1. Al2AsSb (space group R3m, No. 160): DFT (PBE) lowest optical phonon at the zone centre (negative if imaginary) 61.69 cm⁻¹
2. α-Zr, +2% strain applied along the [11-20] axis: DFT (PBE) lowest optical phonon at the zone centre (negative if imaginary) 75.89 cm⁻¹